First-principles data

When SiCl2OC(CH3)(CHC(CH3)(O))_ads → acac_ads + SiCl2_ads on PtSi(011) (Si termination, b < a < c) (acac: acetylacetonate) is calculated with rev-vdW-DF2 (remark: the barrier may be far too high, as the path may not begin at the reactant's lowest pose), the transition-state O–Si bond length for the bond being broken is 2.63 angstrom, the ν‡ (magnitude of the imaginary frequency, fixed slab) is 38 1/cm, the q_Bader(ads) at the TS is -0.84 e and the ZPE correction to Ea,fwd is -0.07 eV.

We ran rev-vdW-DF2 on the reaction Si(CH3)2(OC(CH3)(CHC(CH3)(O)))* → acac* + Si(CH3)2* on Ru(0001) (acac: acetylacetonate) and found that its transition-state O–Si bond length for the bond being broken is 2.08 angstrom, its ν‡ (magnitude of the imaginary frequency, fixed slab) is 56 1/cm, its q_Bader(ads) at the TS is -0.60 e and its ZPE correction to Ea,fwd is -0.03 eV.

When the reaction SiIOCH(CH2N(CH3)2)(CH3)* → dmap* + SiI* on Ni/Si-terminated NiSi(111) (dmap: 1-dimethylamino-2-propoxide) is calculated with rev-vdW-DF2 (remark: close to its periodic image, so may depend on the cell's size; the barrier may be too low, as DFT didn't follow the whole path), the transition-state O–Si bond length for the bond being broken is 2.16 angstrom, the ν‡ (magnitude of the imaginary frequency, fixed slab) is 25 1/cm, the q_Bader(ads) at the TS is -0.76 e and the ZPE correction to Ea,fwd is -0.02 eV.

We ran rev-vdW-DF2 on the reaction SiClOH* → OH* + SiCl* on Mo/Si-terminated tetragonal MoSi2(110) and found that its transition-state O–Si bond length for the bond being broken is 2.42 angstrom, its ν‡ (magnitude of the imaginary frequency, fixed slab) is 60 1/cm, its q_Bader(ads) at the TS is -0.77 e and its ZPE correction to Ea,fwd is -0.02 eV.

When the fragmentation of adsorbed SiHOH into OH and SiH adspecies on Si-terminated Mo5Si3(110) is calculated with rev-vdW-DF2, the transition-state O–Si bond length for the bond being broken is 2.21 angstrom, the ν‡ (magnitude of the imaginary frequency, fixed slab) is 211 1/cm, the q_Bader(ads) at the TS is -0.59 e and the ZPE correction to Ea,fwd is -0.03 eV.

When the elementary step SiHOH* → OH* + SiH* on the Ru/Si-terminated (110) surface of RuSi in the CsCl structure type is calculated with rev-vdW-DF2, the transition-state O–Si bond length for the bond being broken is 2.25 angstrom, the ν‡ (magnitude of the imaginary frequency, fixed slab) is 188 1/cm, the q_Bader(ads) at the TS is -0.15 e and the ZPE correction to Ea,fwd is -0.01 eV.

We ran rev-vdW-DF2 on the fragmentation of adsorbed SiIOCH3 into CH3O and SiI adspecies on Si-terminated TaSi2(10-12) and found that its transition-state O–Si bond length for the bond being broken is 2.21 angstrom, its ν‡ (magnitude of the imaginary frequency, fixed slab) is 99 1/cm, its q_Bader(ads) at the TS is -0.87 e and its ZPE correction to Ea,fwd is -0.02 eV.

We ran rev-vdW-DF2 on the reaction SiHOC(CH3)(CHC(CH3)(O))* → acac* + SiH* on Cu(111) (acac: acetylacetonate) and found that its transition-state O–Si bond length for the bond being broken is 2.72 angstrom, its ν‡ (magnitude of the imaginary frequency, fixed slab) is 29 1/cm, its q_Bader(ads) at the TS is -0.38 e and its ZPE correction to Ea,fwd is -0.04 eV.

When the SiOH* → OH* + Si* step on the Si-terminated Mo3Si(110) slab is calculated with rev-vdW-DF2, the transition-state O–Si bond length for the bond being broken is 1.77 angstrom, the ν‡ (magnitude of the imaginary frequency, fixed slab) is 119 1/cm, the q_Bader(ads) at the TS is -0.24 e and the ZPE correction to Ea,fwd is -0.02 eV.

We ran rev-vdW-DF2 on the dissociation step SiHOCH(CH3)2(a) → CH3CH(CH3)O(a) + SiH(a) on the Si-terminated C49-TiSi2(021) slab (bulk cell with a < c < b) and found that its transition-state O–Si bond length for the bond being broken is 2.23 angstrom, its ν‡ (magnitude of the imaginary frequency, fixed slab) is 160 1/cm, its q_Bader(ads) at the TS is -0.63 e and its ZPE correction to Ea,fwd is -0.04 eV.

When the reaction SiI2OCH(CH2N(CH3)2)(CH3)* → dmap* + SiI2* on Si-terminated NiSi2(111) (dmap: 1-dimethylamino-2-propoxide) is calculated with rev-vdW-DF2 (remark: the saddle has no imaginary mode on a rigid slab; a reactant or product has no intact minimum), the transition-state O–Si bond length for the bond being broken is 1.92 angstrom, the q_Bader(ads) at the TS is -0.57 e and the ZPE correction to Ea,fwd is -0.04 eV.

We ran rev-vdW-DF2 on SiHOC(CH3)(CHC(CH3)(O))* → acac* + SiH* on the Si-terminated (011) surface of MnP-type RhSi (b < a < c) (acac: acetylacetonate) and found that its transition-state O–Si bond length for the bond being broken is 2.46 angstrom, its ν‡ (magnitude of the imaginary frequency, fixed slab) is 70 1/cm, its q_Bader(ads) at the TS is -0.39 e and its ZPE correction to Ea,fwd is -0.09 eV.

When SiHOC(CF3)(CHC(CF3)(O))* → hfac* + SiH* on Rh(211) (hfac: hexafluoroacetylacetonate) is calculated with rev-vdW-DF2 (remark: a lower path, on which other bonds change too, may exist; the saddle is mainly another motion than the bond's breaking), the transition-state O–Si bond length for the bond being broken is 1.77 angstrom, the ν‡ (magnitude of the imaginary frequency, fixed slab) is 35 1/cm, the q_Bader(ads) at the TS is -0.46 e and the ZPE correction to Ea,fwd is -0.09 eV.

We ran rev-vdW-DF2 on the surface dissociation step OSiO* + * → SiO* + O* on Al/Rh-terminated RhAl(110) and found that its transition-state O–Si bond length for the bond being broken is 2.37 angstrom, its ν‡ (magnitude of the imaginary frequency, fixed slab) is 163 1/cm, its q_Bader(ads) at the TS is -1.70 e and its ZPE correction to Ea,fwd is -0.05 eV.

When SiH2OH* → SiH2* + OH* on Mo(321) is calculated with rev-vdW-DF2, the transition-state O–Si bond length for the bond being broken is 2.11 angstrom, the ν‡ (magnitude of the imaginary frequency, fixed slab) is 199 1/cm, the q_Bader(ads) at the TS is -0.76 e and the ZPE correction to Ea,fwd is -0.01 eV.

We ran rev-vdW-DF2 on the decomposition of adsorbed SiI2OC(CH3)(CHC(CH3)(O)) to adsorbed acetylacetonate and adsorbed SiI2 on the silicon-terminated (111) surface of CoSi2 (acac: acetylacetonate) and found that its transition-state O–Si bond length for the bond being broken is 2.33 angstrom, its ν‡ (magnitude of the imaginary frequency, fixed slab) is 120 1/cm, its q_Bader(ads) at the TS is -0.85 e and its ZPE correction to Ea,fwd is -0.04 eV.